Computed values

We ran HSE06 with spin–orbit coupling on holes in the valence band of Ag1 B1 O4 Zn2 (I-42m) and found that its Seebeck coefficient S at T = 900 K and doping concentration 1e+18 cm⁻³ is 810 μV K⁻¹, its Seebeck coefficient S at T = 900 K and doping concentration 1e+19 cm⁻³ is 612 μV K⁻¹, its Seebeck coefficient S at T = 900 K and doping concentration 1e+20 cm⁻³ is 414 μV K⁻¹ and its Seebeck coefficient S at T = 900 K and doping concentration 1e+21 cm⁻³ is 219 μV K⁻¹.
We ran r²SCAN on ZnPdPt2O6 (Cmmm) (remark: without LO-TO splitting) and found that its ω_max(Γ) is 732 cm⁻¹.
We ran r²SCAN on NaTb(SO4)2·H2O (P3121) and found that its max. electronic part of the linear EO coefficient r is 0.00 pm/V.
When 6H-perovskite Ba3ZrIr2O9 (at a temperature of 300 K) is calculated with r²SCAN, the a-axis phonon thermal conductivity κph is 4.5 W/mK, the LTC along the b-axis is 4.5 W/mK and the κL,c is 4.8 W/mK.
When La1 O6 Y3 (C2) is calculated with r²SCAN, the upper bound on the polarization switching barrier is 166 meV/atom, the potential-well depth of the polar phase (upper limit) is 153 meV/atom, the upper bound on the ideal switching field is 15433 MV/cm and the E_nonpolar − E_polar is 153 meV/atom.
We ran r²SCAN on Ag1 La1 O2 (P63/mmc) (at a temperature of 600 K) and found that its lattice thermal conductivity along the a axis within a single 100 nm grain is 2.9 W/mK, its lattice thermal conductivity along the b axis within a single 100 nm grain is 2.9 W/mK and its lattice contribution to the thermal conductivity along c within one grain of size 100 nm is 4.1 W/mK.
We ran r²SCAN+rVV10 on Ag1 In5 Se8 (P-42m) (at a temperature of 600 K) and found that its median mean free path (MFP) of heat-conducting phonons is 8.6 nm, its κ-weighted median phonon speed is 1.4 km/s and its median lifetime of heat-carrying phonons is 5.8 ps.
We ran r²SCAN on YbH2 (Fm-3m) and found that its magnetic moment per atom is 0.00 Bohr magnetons per atom.
We ran r²SCAN+rVV10 on As1 Ge1 P1 (P21) and found that its vib. free energy (50 K) is 39 meV/atom, its vib. free energy (100 K) is 36 meV/atom, its vib. free energy (200 K) is 20 meV/atom, its vib. free energy (298 K) is -6 meV/atom, its vib. free energy (600 K) is -127 meV/atom and its vib. free energy (1000 K) is -346 meV/atom.
When holes in the valence band of F5 Y1 Zn1 (C2/c) is calculated with r²SCAN with spin–orbit coupling, the largest ratio of power factor to scattering time at 300 K is 18 ×10¹⁰ W/(m K² s), the largest ratio of power factor to scattering time at 600 K is 30 ×10¹⁰ W/(m K² s) and the largest ratio of power factor to scattering time at 900 K is 36 ×10¹⁰ W/(m K² s).
We ran r²SCAN on As1 F1 Mg2 O4 (Cc) and found that its peak electromechanical coupling k² of the shear thickness mode is 1.5 %, its maximum effective transverse piezoelectric coefficient e31,f is 0.38 C/m² and its (e31,f²/ε)_max is 2.3 GPa.
We ran r²SCAN on LaNiP (P63/mmc) and found that its vib. free energy (50 K) is 31 meV/atom, its vib. free energy (100 K) is 28 meV/atom, its vib. free energy (200 K) is 9 meV/atom, its vib. free energy (298 K) is -20 meV/atom, its vib. free energy (600 K) is -154 meV/atom and its vib. free energy (1000 K) is -390 meV/atom.
We ran r²SCAN with spin–orbit coupling on mobile electrons in Ag2 Cd1 Ge1 S4 (I-42m) and found that its Seebeck coefficient S at T = 300 K and doping concentration 1e+18 cm⁻³ is -264 μV K⁻¹, its Seebeck coefficient S at T = 300 K and doping concentration 1e+19 cm⁻³ is -102 μV K⁻¹ and its Seebeck coefficient S at T = 300 K and doping concentration 1e+20 cm⁻³ is -29 μV K⁻¹.
We ran r²SCAN with spin–orbit coupling on mobile electrons in Br2 O1 Rb4 (I4/mmm) (remark: The undoped crystal's own electrons and holes change the coefficient by 10 μV/K or more up to 10¹⁸ per cm³ at 900 K, and the second set's often at heavier doping and lower temperature too. Those values hang on the gap, and on giving electrons and holes the same relaxation time. r2SCAN usually makes a gap too narrow. HSE06 gives these bands a gap of 1.71 eV) and found that its largest ratio of power factor to scattering time at 300 K is 2.6 ×10¹⁰ W/(m K² s), its largest ratio of power factor to scattering time at 600 K is 7.2 ×10¹⁰ W/(m K² s) and its largest ratio of power factor to scattering time at 900 K is 13 ×10¹⁰ W/(m K² s).
When WCo3 (Pmmn) is calculated with r²SCAN, the maximum phonon wavenumber is 311 cm⁻¹, the average phonon frequency ⟨ω⟩ is 200 cm⁻¹, the equivalent Debye temperature for the first phonon frequency moment is 383 K, the width of the widest forbidden frequency range between phonon bands is 9 cm⁻¹, the zero-point vibrational energy is 37.1 meV/atom and the gravimetric heat capacity at constant volume (298 K) is 0.255 kJ/(kg K).
When Zr2(PO4)2(SO4) (Cc) is calculated with r²SCAN (remark: signs depend on the cell's orientation), the piezoelectric charge constant (d11) is 0.9 pC/N, the piezoelectric charge constant (d12) is -0.1 pC/N, the piezoelectric charge constant (d13) is -0.3 pC/N, the piezoelectric charge constant (d15) is -0.8 pC/N, the piezoelectric charge constant (d24) is 1.7 pC/N and the piezoelectric charge constant (d26) is 1.0 pC/N.
When hexagonal strontium aluminate (P63) is calculated with r²SCAN (remark: without LO-TO splitting), the ω_max(Γ) is 912 cm⁻¹.
We ran r²SCAN on NiSi3P4 (I-42m) and found that its conduction-band Fröhlich electron–phonon coupling constant is 0.146, its polaron binding energy for electrons is 5.5 meV, its electron polaron effective mass is 0.56 m_e, its Frohlich coupling strength for holes is 0.111, its hole polaron binding energy is 4.1 meV and its polaron mass for holes is 0.30 m_e.
We ran r²SCAN on In1 Nb8 (I4/mmm) and found that its Eliashberg coupling constant λ is 1.00, its relative contribution of the three lowest phonon branches to λ is 26 %, its superconducting critical temperature Tc is 9.1 K, its Tc^aniso is 9.7 K, its McMillan Tc is 9.3 K and its Allen–Dynes Tc is 9.8 K.
We ran r²SCAN on magnesium germanium phosphide (MgGeP2) (P-4m2) and found that its peak electromechanical coupling k² of the shear thickness mode is 0.2 %, its maximum effective transverse piezoelectric coefficient e31,f is 0.11 C/m² and its (e31,f²/ε)_max is 0.12 GPa.
When I4 Na2 Pb1 (Cmmm) is calculated with r²SCAN+rVV10, the gravimetric heat capacity at constant volume (298 K) is 0.226 kJ/(kg K).
When alpha-iodic acid is calculated with r²SCAN+rVV10, the E_f is -0.53 eV per atom. Measurements on it find a formation enthalpy of -230 kJ/mol.
We ran r²SCAN+U and HSE06 on Ce2 F4 Se1 (R-3m) and found that its largest ωLO among the polar modes is 438 cm⁻¹.
We ran r²SCAN with spin–orbit coupling on mobile electrons in Se1 Te2 (R3m) (remark: The undoped crystal's own electrons and holes change the coefficient by 10 μV/K or more up to 10¹⁹ per cm³ at 600 K and up to 10²⁰ at 900 K, and the second set's often at heavier doping and lower temperature too. Those values hang on the gap, and on giving electrons and holes the same relaxation time. r2SCAN usually makes a gap too narrow. HSE06 gives these bands a gap of 0.41 eV) and found that its maximum PF/τ at 300 K with a Seebeck coefficient of at least 100 μV/K in magnitude is 12 ×10¹⁰ W/(m K² s).
When Rh3 Si2 Y1 (Imma) is calculated with r²SCAN, the maximum phonon wavenumber is 478 cm⁻¹, the average phonon frequency ⟨ω⟩ is 218 cm⁻¹, the equivalent Debye temperature for the first phonon frequency moment is 418 K, the width of the widest forbidden frequency range between phonon bands is 13 cm⁻¹, the zero-point vibrational energy is 40.5 meV/atom and the gravimetric heat capacity at constant volume (298 K) is 0.296 kJ/(kg K).
We ran HSE06 with spin–orbit coupling on holes in the valence band of S3 Se1 Sn4 (Pm) and found that its Seebeck coefficient S at T = 300 K and doping concentration 1e+18 cm⁻³ is 486 μV K⁻¹, its Seebeck coefficient S at T = 300 K and doping concentration 1e+19 cm⁻³ is 287 μV K⁻¹, its Seebeck coefficient S at T = 300 K and doping concentration 1e+20 cm⁻³ is 89 μV K⁻¹ and its Seebeck coefficient S at T = 300 K and doping concentration 1e+21 cm⁻³ is 33 μV K⁻¹.
When N2 Ni1 Se2 (C2/m) is calculated with HSE06 with spin–orbit coupling, the relaxation-time-normalized electrical conductivity of the undoped crystal at 300 K is 0.024 ×10¹⁸ per Ω m s, the relaxation-time-normalized electrical conductivity of the undoped crystal at 600 K is 1.0 ×10¹⁸ per Ω m s and the relaxation-time-normalized electrical conductivity of the undoped crystal at 900 K is 4.0 ×10¹⁸ per Ω m s.
We ran r²SCAN on AgInP2Se6 (P-31c) and found that its slope of the VB edge energy vs. temperature at T = 300 K in a fixed cell is 0.18 meV/K, its zero-point shift ΔE_VBM without lattice expansion is 42 meV and its VBM renormalization at 300 K without thermal expansion is 78 meV.
We ran HSE06 with spin–orbit coupling on mobile electrons in Ba3 O9 W2 (R-3m) and found that its Seebeck coefficient S at T = 300 K and doping concentration 1e+18 cm⁻³ is -510 μV K⁻¹, its Seebeck coefficient S at T = 300 K and doping concentration 1e+19 cm⁻³ is -315 μV K⁻¹, its Seebeck coefficient S at T = 300 K and doping concentration 1e+20 cm⁻³ is -142 μV K⁻¹ and its Seebeck coefficient S at T = 300 K and doping concentration 1e+21 cm⁻³ is -36 μV K⁻¹.
When Cs1 P3 Zn4 (P4/mmm) (at a temperature of 300 K) is calculated with r²SCAN, the phonon thermal conductivity (κph) is 2.1 W/mK, the lattice thermal conductivity κ_pure of isotopically pure material is 2.1 W/mK, the κph with boundary scattering for 100 nm grains is 1.6 W/mK, the lattice thermal diffusivity is 1.1 mm²/s, the isochoric heat capacity per unit volume is 1.81 MJ/(m³ K) and the heat-capacity-weighted mean anharmonic linewidth relative to frequency (%) is 5.1.
We ran r²SCAN on La1 O6 Sb1 Sr2 (R-3) and found that its average second-order on-site IFC of Sr atoms is 99 N/m, its average second-order on-site IFC of La atoms is 230 N/m, its average second-order on-site IFC of Sb atoms is 571 N/m and its average second-order on-site IFC of O atoms is 166 N/m.
We ran r²SCAN on Ag1 Cd1 Cu1 S4 Si1 (I-4) (remark: signs depend on the cell's orientation) and found that its piezoelectric modulus e14 is 0.32 C/m², its piezoelectric modulus e15 is -0.05 C/m², its piezoelectric modulus e31 is -0.01 C/m² and its piezoelectric modulus e36 is 0.24 C/m².